Relaxed structures from a DFT study of Pd on Au's site at the 1/2⟨110⟩ 60° dislocation in Au (Fm-3m)

They can include metastable forms and reference structures, such as a clean host or a free molecule. Learned potentials proposed many of the starting structures, and made any amorphous part.

The defect in the dipole's cell (Au629Pd), relaxed in PBEsol with the first 423 atoms held:
630
Lattice="43.9403 0 -0.7218 1.2405 28.2963 0.7132 0 0 8.6613" pbc="T T T"
Au 20.598 1.246 -0.286
Au 22.343 3.484 -0.265
Au 42.462 10.467 -0.264
Au 44.093 12.923 -0.321
Au 29.203 5.614 -0.243
Au 34.266 5.583 -0.192
Au 24.117 5.735 -0.234
Au 30.933 7.942 -0.177
Au 25.957 8.037 -0.189
Au 40.888 8.031 -0.162
Au 37.557 10.347 -0.157
Au 39.202 12.779 -0.186
Au 41.219 1.049 -0.068
Au 39.33 5.637 -0.109
Au 35.922 7.942 -0.146
Au 32.637 10.303 -0.128
Au 27.719 10.375 -0.126
Au 42.842 3.41 -0.025
Au 24.541 12.894 -0.036
Au 21.354 15.452 0.074
Au 19.93 20.302 0.224
Au 3.418 10.666 0.269
Au 1.867 8.208 0.388
Au 1.799 15.387 0.369
Au 20.11 27.293 0.397
Au 0.494 5.775 0.713
Au 44.384 24.811 0.692
Au 2.457 1.239 0.805
Au 4.097 3.591 0.917
Au 7.662 1.351 1.085
Au 18.012 1.334 1.193
Au 12.848 1.4 1.218
Au 19.751 3.582 1.217
Au 31.735 5.588 1.218
Au 26.666 5.664 1.198
Au 21.545 5.822 1.233
Au 5.761 5.899 1.224
Au 43.357 8.107 1.224
Au 40.011 10.398 1.245
Au 41.647 12.837 1.196
Au 43.294 15.285 1.17
Au 9.334 3.659 1.262
Au 14.542 3.7 1.284
Au 36.798 5.597 1.295
Au 16.305 5.97 1.303
Au 33.429 7.931 1.283
Au 28.44 7.978 1.257
Au 38.409 7.977 1.301
Au 23.492 8.119 1.263
Au 18.646 8.322 1.307
Au 30.175 10.324 1.317
Au 35.1 10.313 1.308
Au 25.274 10.454 1.323
Au 43.805 1.14 1.448
Au 40.27 3.332 1.357
Au 41.872 5.698 1.374
Au 11.007 5.981 1.366
Au 9.122 8.33 1.445
Au 13.89 8.419 1.369
Au 20.42 10.669 1.357
Au 15.572 10.831 1.417
Au 22.11 13.006 1.426
Au 10.721 10.801 1.496
Au 12.356 13.234 1.533
Au 17.24 13.196 1.471
Au 18.917 15.545 1.533
Au 4.005 22.616 1.545
Au 2.067 27.171 1.468
Au 5.866 10.718 1.619
Au 7.485 13.149 1.627
Au 9.132 15.587 1.625
Au 14.023 15.634 1.564
Au 20.619 17.889 1.6
Au 10.79 18.008 1.618
Au 15.715 18.008 1.606
Au 7.477 20.34 1.625
Au 12.456 20.394 1.639
Au 9.081 22.722 1.625
Au 5.604 24.982 1.56
Au 7.237 27.334 1.633
Au 4.296 8.295 1.67
Au 4.246 15.476 1.737
Au 5.88 17.917 1.686
Au 2.531 20.204 1.712
Au 17.445 20.357 1.665
Au 14.144 22.739 1.703
Au 19.211 22.674 1.725
Au 10.732 25.063 1.705
Au 0.971 10.565 1.813
Au 2.598 13.026 1.765
Au 0.98 17.745 1.847
Au 20.953 24.951 1.775
Au 15.841 25.058 1.786
Au 12.407 27.382 1.825
Au 17.54 27.356 1.858
Au 43.414 27.073 2.108
Au 1.488 3.501 2.22
Au 3.093 5.848 2.314
Au 5.052 1.319 2.366
Au 20.598 1.246 2.601
Au 10.262 1.38 2.627
Au 22.343 3.484 2.622
Au 6.723 3.623 2.591
Au 29.203 5.614 2.644
Au 42.462 10.467 2.623
Au 44.093 12.923 2.566
Au 44.024 20.101 2.555
Au 15.429 1.388 2.66
Au 11.938 3.695 2.737
Au 17.148 3.66 2.698
Au 34.266 5.583 2.695
Au 24.117 5.735 2.653
Au 18.942 5.908 2.709
Au 30.933 7.942 2.711
Au 35.922 7.942 2.741
Au 25.957 8.037 2.698
Au 40.888 8.031 2.725
Au 21.054 8.219 2.725
Au 37.557 10.347 2.73
Au 39.202 12.779 2.701
Au 41.219 1.049 2.819
Au 39.33 5.637 2.779
Au 8.383 5.939 2.796
Au 13.651 5.997 2.784
Au 11.514 8.386 2.846
Au 16.263 8.397 2.781
Au 32.637 10.303 2.759
Au 27.719 10.375 2.761
Au 22.843 10.556 2.78
Au 17.998 10.77 2.828
Au 42.842 3.41 2.863
Au 13.146 10.839 2.897
Au 24.541 12.894 2.851
Au 19.678 13.114 2.891
Au 14.798 13.238 2.943
Au 1.439 22.538 2.922
Au 3.031 24.902 2.941
Au 6.713 8.3 2.967
Au 8.297 10.752 2.992
Au 9.92 13.196 3.019
Au 21.354 15.452 2.961
Au 11.576 15.624 3.033
Au 16.472 15.608 2.99
Au 18.173 17.963 3.049
Au 6.548 22.679 3.028
Au 4.653 27.264 2.984
Au 5.044 13.1 3.134
Au 6.69 15.538 3.118
Au 8.333 17.971 3.086
Au 13.252 18.023 3.052
Au 4.998 20.283 3.091
Au 19.93 20.302 3.111
Au 9.963 20.378 3.069
Au 14.952 20.387 3.098
Au 11.613 22.74 3.112
Au 8.168 25.039 3.072
Au 3.418 10.666 3.156
Au 3.428 17.845 3.199
Au 16.676 22.719 3.165
Au 18.393 25.019 3.232
Au 13.289 25.069 3.204
Au 9.827 27.364 3.191
Au 1.867 8.208 3.275
Au 1.799 15.387 3.256
Au 20.11 27.293 3.284
Au 14.975 27.384 3.3
Au 0.494 5.775 3.6
Au 44.384 24.811 3.579
Au 2.457 1.239 3.692
Au 4.097 3.591 3.804
Au 7.662 1.351 3.972
Au 18.012 1.334 4.08
Au 12.848 1.4 4.105
Au 19.751 3.582 4.104
Au 9.334 3.659 4.149
Au 31.735 5.588 4.105
Au 26.666 5.664 4.085
Au 21.545 5.822 4.12
Au 5.761 5.899 4.111
Au 28.44 7.978 4.144
Au 43.357 8.107 4.111
Au 40.011 10.398 4.132
Au 41.647 12.837 4.083
Au 43.294 15.285 4.057
Au 40.27 3.332 4.244
Au 14.542 3.7 4.171
Au 36.798 5.597 4.182
Au 16.305 5.97 4.191
Au 33.429 7.931 4.17
Au 38.409 7.977 4.188
Au 23.492 8.119 4.15
Au 18.646 8.322 4.194
Au 30.175 10.324 4.204
Au 35.1 10.313 4.195
Au 25.274 10.454 4.21
Au 20.42 10.669 4.245
Au 43.805 1.14 4.335
Au 41.872 5.698 4.261
Au 11.007 5.981 4.253
Au 9.122 8.33 4.332
Au 13.89 8.419 4.257
Au 15.572 10.831 4.304
Au 22.11 13.006 4.313
Au 10.721 10.801 4.383
Au 12.356 13.234 4.42
Au 17.24 13.196 4.358
Au 18.917 15.545 4.42
Au 4.005 22.616 4.433
Au 5.604 24.982 4.447
Au 2.067 27.171 4.355
Au 5.866 10.718 4.506
Au 7.485 13.149 4.514
Au 9.132 15.587 4.512
Au 14.023 15.634 4.451
Au 20.619 17.889 4.487
Au 10.79 18.008 4.505
Au 15.715 18.008 4.493
Au 7.477 20.34 4.512
Au 12.456 20.394 4.526
Au 9.081 22.722 4.512
Au 7.237 27.334 4.52
Au 4.296 8.295 4.557
Au 4.246 15.476 4.624
Au 5.88 17.917 4.573
Au 2.531 20.204 4.599
Au 17.445 20.357 4.552
Au 14.144 22.739 4.59
Au 19.211 22.674 4.612
Au 10.732 25.063 4.592
Au 0.971 10.565 4.7
Au 2.598 13.026 4.652
Au 0.98 17.745 4.734
Au 20.953 24.951 4.662
Au 15.841 25.058 4.673
Au 12.407 27.382 4.712
Au 17.54 27.356 4.746
Au 43.414 27.073 4.996
Au 1.488 3.501 5.107
Au 3.093 5.848 5.201
Au 5.052 1.319 5.253
Au 44.024 20.101 5.442
Au 20.598 1.246 5.488
Au 10.262 1.38 5.514
Au 15.429 1.388 5.547
Au 22.343 3.484 5.51
Au 6.723 3.623 5.478
Au 29.203 5.614 5.531
Au 24.117 5.735 5.54
Au 42.462 10.467 5.51
Au 44.093 12.923 5.453
Au 11.938 3.695 5.624
Au 17.148 3.66 5.586
Au 34.266 5.583 5.582
Au 18.942 5.908 5.596
Au 30.933 7.942 5.598
Au 35.922 7.942 5.628
Au 25.957 8.037 5.586
Au 40.888 8.031 5.612
Au 21.054 8.219 5.612
Au 32.637 10.303 5.647
Au 37.557 10.347 5.617
Au 27.719 10.375 5.648
Au 39.202 12.779 5.588
Au 41.219 1.049 5.706
Au 39.33 5.637 5.666
Au 8.383 5.94 5.683
Au 13.651 5.997 5.671
Au 11.514 8.386 5.733
Au 16.263 8.397 5.668
Au 22.843 10.556 5.667
Au 17.998 10.77 5.715
Au 24.541 12.894 5.738
Au 42.842 3.41 5.75
Au 13.145 10.839 5.784
Au 19.678 13.114 5.778
Au 14.798 13.238 5.83
Au 21.354 15.452 5.848
Au 1.439 22.538 5.809
Au 3.031 24.902 5.828
Au 6.713 8.3 5.855
Au 8.297 10.752 5.879
Au 9.92 13.196 5.906
Au 11.576 15.624 5.92
Au 16.472 15.608 5.877
Au 13.252 18.023 5.939
Au 18.173 17.963 5.936
Au 6.548 22.679 5.916
Au 4.653 27.264 5.871
Au 3.418 10.666 6.043
Au 5.044 13.1 6.021
Au 6.69 15.538 6.005
Au 8.333 17.971 5.973
Au 4.998 20.283 5.978
Au 19.93 20.302 5.998
Au 9.963 20.378 5.956
Au 14.952 20.387 5.985
Au 11.613 22.74 5.999
Au 8.168 25.039 5.959
Au 1.799 15.387 6.143
Au 3.428 17.845 6.086
Au 16.676 22.719 6.052
Au 18.393 25.019 6.119
Au 13.289 25.069 6.091
Au 9.827 27.364 6.078
Au 1.867 8.208 6.162
Au 20.11 27.293 6.171
Au 14.975 27.384 6.187
Au 0.494 5.775 6.487
Au 44.384 24.811 6.466
Au 2.457 1.239 6.579
Au 4.097 3.591 6.692
Au 7.662 1.351 6.859
Au 43.294 15.285 6.944
Au 18.012 1.334 6.968
Au 12.848 1.4 6.992
Au 19.751 3.582 6.991
Au 9.334 3.659 7.037
Au 31.735 5.588 6.992
Au 26.666 5.664 6.973
Au 21.545 5.822 7.007
Au 5.761 5.899 6.998
Au 28.44 7.978 7.031
Au 23.492 8.119 7.038
Au 43.357 8.107 6.999
Au 40.011 10.398 7.019
Au 41.647 12.837 6.971
Au 40.27 3.332 7.131
Au 14.542 3.7 7.058
Au 36.798 5.597 7.069
Au 41.872 5.698 7.149
Au 11.007 5.981 7.14
Au 16.305 5.97 7.078
Au 33.429 7.931 7.057
Au 38.409 7.977 7.075
Au 18.646 8.322 7.081
Au 13.89 8.419 7.144
Au 30.175 10.324 7.091
Au 35.1 10.313 7.083
Au 25.274 10.454 7.098
Au 20.42 10.669 7.131
Au 43.805 1.14 7.223
Au 9.122 8.33 7.219
Au 15.572 10.831 7.191
Au 22.11 13.006 7.2
Au 17.24 13.196 7.245
Au 2.067 27.171 7.242
Au 10.721 10.801 7.27
Au 12.356 13.234 7.307
Au 18.917 15.545 7.307
Au 14.023 15.634 7.338
Au 4.005 22.616 7.32
Au 5.604 24.982 7.334
Au 4.296 8.295 7.444
Au 5.866 10.718 7.393
Au 7.485 13.149 7.402
Au 9.132 15.587 7.399
Au 20.619 17.889 7.374
Au 10.79 18.008 7.392
Au 15.715 18.008 7.38
Au 7.477 20.34 7.399
Au 12.456 20.394 7.413
Au 17.445 20.357 7.439
Au 9.081 22.722 7.399
Au 7.237 27.334 7.407
Au 2.598 13.026 7.539
Au 4.246 15.476 7.511
Au 5.88 17.917 7.461
Au 2.531 20.204 7.486
Au 14.144 22.739 7.477
Au 19.211 22.674 7.499
Au 20.953 24.951 7.549
Au 10.732 25.063 7.479
Au 0.971 10.565 7.586
Au 0.98 17.745 7.621
Au 15.841 25.058 7.56
Au 12.407 27.382 7.599
Au 17.54 27.356 7.633
Au 43.414 27.073 7.883
Au 1.488 3.502 7.994
Au 5.052 1.319 8.14
Au 3.093 5.848 8.088
Au 44.024 20.101 8.33
Au 10.262 1.38 8.401
Au 15.429 1.388 8.434
Au 6.723 3.623 8.365
Au 11.938 3.695 8.511
Au 17.148 3.66 8.472
Au 18.942 5.908 8.483
Au 21.054 8.219 8.499
Au 8.383 5.939 8.569
Au 13.651 5.997 8.558
Au 11.514 8.386 8.62
Au 16.263 8.397 8.555
Au 22.843 10.556 8.554
Au 17.998 10.77 8.602
Au 6.713 8.3 8.741
Au 13.146 10.839 8.671
Au 19.678 13.114 8.665
Au 14.798 13.238 8.717
Au 1.439 22.538 8.695
Au 3.031 24.902 8.715
Au 8.297 10.752 8.766
Au 9.92 13.196 8.793
Au 11.576 15.624 8.807
Au 16.472 15.608 8.764
Au 13.252 18.023 8.826
Au 18.173 17.963 8.823
Au 9.963 20.378 8.843
Au 6.548 22.679 8.802
Au 8.168 25.039 8.846
Au 4.653 27.264 8.757
Au 5.044 13.1 8.908
Au 6.69 15.538 8.892
Au 8.333 17.971 8.86
Au 4.998 20.283 8.865
Au 14.952 20.387 8.872
Au 11.613 22.74 8.886
Au 16.676 22.719 8.939
Au 3.428 17.845 8.973
Au 18.393 25.019 9.006
Au 13.289 25.069 8.977
Au 9.827 27.364 8.965
Au 14.975 27.384 9.074
Au 30.898 0.943 -0.383
Au 25.763 1.045 -0.36
Au 36.044 0.953 -0.279
Au 27.482 3.316 -0.309
Au 32.586 3.256 -0.284
Au 37.707 3.277 -0.156
Au 40.848 15.216 -0.2
Au 42.472 17.648 -0.217
Au 29.422 12.729 -0.065
Au 34.316 12.7 -0.105
Au 35.973 15.124 -0.089
Au 37.597 17.569 -0.058
Au 31.096 15.098 -0.015
Au 26.219 15.233 0.034
Au 32.748 17.498 0.033
Au 39.177 20.026 -0.026
Au 27.903 17.578 0.098
Au 23.053 17.792 0.144
Au 34.376 19.945 0.086
Au 29.648 19.951 0.143
Pd 32.211 22.326 0.144
Au 37.465 22.379 0.121
Au 24.845 20.129 0.2
Au 26.943 22.433 0.216
Au 33.906 24.618 0.185
Au 28.728 24.674 0.224
Au 21.76 22.607 0.272
Au 39.137 24.692 0.313
Au 23.53 24.859 0.303
Au 30.444 26.941 0.261
Au 35.602 26.934 0.287
Au 25.274 27.095 0.323
Au 40.815 26.995 0.543
Au 42.774 22.469 0.581
Au 33.467 0.941 1.091
Au 28.333 0.976 1.063
Au 23.184 1.142 1.117
Au 30.035 3.273 1.135
Au 35.144 3.258 1.212
Au 24.921 3.389 1.15
Au 38.635 0.98 1.279
Au 36.76 12.733 1.305
Au 38.408 15.17 1.305
Au 40.025 17.603 1.318
Au 41.594 20.025 1.277
Au 31.869 12.696 1.362
Au 26.978 12.797 1.392
Au 33.536 15.095 1.395
Au 35.173 17.522 1.433
Au 28.655 15.145 1.455
Au 23.786 15.342 1.499
Au 30.324 17.51 1.511
Au 36.769 19.99 1.488
Au 25.478 17.678 1.567
Au 32.016 19.928 1.556
Au 27.257 20.022 1.616
Au 34.813 22.341 1.555
Au 29.605 22.366 1.61
Au 31.342 24.621 1.625
Au 36.522 24.654 1.649
Au 22.4 20.226 1.66
Au 40.103 22.42 1.676
Au 24.331 22.522 1.693
Au 26.125 24.758 1.707
Au 33.024 26.927 1.7
Au 27.862 27.002 1.73
Au 38.203 26.963 1.823
Au 22.688 27.2 1.808
Au 41.77 24.725 1.987
Au 30.898 0.944 2.505
Au 25.764 1.044 2.527
Au 36.046 0.955 2.608
Au 27.482 3.316 2.577
Au 32.586 3.256 2.603
Au 37.707 3.278 2.731
Au 40.848 15.216 2.688
Au 42.471 17.648 2.67
Au 29.421 12.729 2.822
Au 34.316 12.7 2.782
Au 35.973 15.124 2.798
Au 37.596 17.569 2.829
Au 31.096 15.096 2.872
Au 26.218 15.231 2.921
Au 32.747 17.493 2.919
Au 39.177 20.026 2.861
Au 27.9 17.574 2.985
Au 23.053 17.791 3.031
Au 29.642 19.942 3.031
Au 34.386 19.933 2.974
Au 32.214 22.335 3.016
Au 37.468 22.38 3.005
Au 24.844 20.127 3.086
Au 26.941 22.433 3.099
Au 33.931 24.632 3.072
Au 28.73 24.673 3.108
Au 30.446 26.94 3.146
Au 21.76 22.606 3.159
Au 39.141 24.693 3.2
Au 23.53 24.859 3.19
Au 35.609 26.941 3.174
Au 25.275 27.094 3.21
Au 40.817 26.996 3.43
Au 42.773 22.468 3.469
Au 28.334 0.975 3.95
Au 33.468 0.942 3.978
Au 23.184 1.141 4.004
Au 30.035 3.272 4.022
Au 24.92 3.388 4.037
Au 35.144 3.259 4.099
Au 38.636 0.982 4.167
Au 31.869 12.694 4.249
Au 36.76 12.732 4.192
Au 38.408 15.169 4.192
Au 40.025 17.603 4.205
Au 41.594 20.025 4.164
Au 26.978 12.797 4.279
Au 28.655 15.144 4.342
Au 33.536 15.092 4.283
Au 35.172 17.519 4.322
Au 23.786 15.342 4.386
Au 30.323 17.506 4.398
Au 32.012 19.917 4.446
Au 36.772 19.99 4.377
Au 34.847 22.342 4.449
Au 25.477 17.679 4.454
Au 27.256 20.023 4.504
Au 22.4 20.225 4.548
Au 29.563 22.364 4.506
Au 31.33 24.628 4.523
Au 36.531 24.66 4.538
Au 40.099 22.42 4.563
Au 24.333 22.521 4.579
Au 26.124 24.757 4.595
Au 33.024 26.928 4.587
Au 27.862 27.001 4.617
Au 38.207 26.966 4.71
Au 22.689 27.2 4.694
Au 41.77 24.724 4.874
Au 30.898 0.944 5.392
Au 25.763 1.045 5.414
Au 36.046 0.955 5.495
Au 27.482 3.316 5.464
Au 32.587 3.256 5.49
Au 37.707 3.279 5.618
Au 40.848 15.216 5.575
Au 42.471 17.648 5.556
Au 29.421 12.728 5.709
Au 34.316 12.699 5.669
Au 35.973 15.124 5.685
Au 37.596 17.568 5.716
Au 39.177 20.026 5.748
Au 31.095 15.095 5.759
Au 26.218 15.232 5.809
Au 32.747 17.493 5.808
Au 27.9 17.573 5.873
Au 23.053 17.791 5.919
Au 29.641 19.942 5.919
Au 34.385 19.934 5.858
Au 32.202 22.336 5.931
Au 37.466 22.379 5.9
Au 24.845 20.127 5.974
Au 26.939 22.433 5.993
Au 21.76 22.606 6.046
Au 33.927 24.632 5.955
Au 28.731 24.673 6.001
Au 30.446 26.939 6.036
Au 39.138 24.693 6.088
Au 23.531 24.859 6.077
Au 35.609 26.941 6.062
Au 25.275 27.095 6.098
Au 40.816 26.995 6.318
Au 42.772 22.468 6.355
Au 28.334 0.976 6.836
Au 33.467 0.941 6.866
Au 23.184 1.141 6.891
Au 30.035 3.273 6.909
Au 24.921 3.389 6.924
Au 35.144 3.258 6.986
Au 38.634 0.981 7.054
Au 31.869 12.696 7.136
Au 36.76 12.732 7.079
Au 38.408 15.169 7.079
Au 40.025 17.602 7.092
Au 41.594 20.024 7.051
Au 26.978 12.797 7.166
Au 28.655 15.144 7.229
Au 33.536 15.094 7.17
Au 35.173 17.522 7.211
Au 23.786 15.342 7.273
Au 30.325 17.509 7.286
Au 25.478 17.678 7.342
Au 32.015 19.929 7.337
Au 36.769 19.991 7.265
Au 34.806 22.344 7.343
Au 27.257 20.022 7.392
Au 22.401 20.225 7.435
Au 29.599 22.368 7.399
Au 40.101 22.42 7.45
Au 31.342 24.621 7.423
Au 36.519 24.654 7.427
Au 24.332 22.521 7.466
Au 26.125 24.758 7.482
Au 33.023 26.926 7.474
Au 27.862 27.002 7.504
Au 38.202 26.964 7.597
Au 22.688 27.2 7.581
Au 41.768 24.724 7.761
